With HSE06, on the structure from r2SCAN+rVV10, of the electrons alone, at long wavelengths, we obtain for ZnBe2MoN4 in I-4 a refractive index in HSE06 of 2.546 and a birefringence in HSE06 of 0.039.

With HSE06, on the structure from r2SCAN, of the electrons alone, at long wavelengths, we obtain for trigonal calcium magnesium nitride CaMg2N2 in P-3m1, #164 a refractive index in HSE06 of 2.221 and a birefringence in HSE06 of 0.090.

Calculations on tetragonal ZnGa2GeN4 in I-4, #82 with HSE06, on the structure from r2SCANh, of the electrons alone, at long wavelengths yield a refractive index in HSE06 of 2.278 and a birefringence in HSE06 of 0.003.

With HSE06, on the structure from r2SCAN, of the electrons alone, at long wavelengths, we obtain for trigonal barium strontium tantalum oxide Ba3SrTa2O9 in P-3m1, #164 a refractive index in HSE06 of 1.975 and a birefringence in HSE06 of 0.053.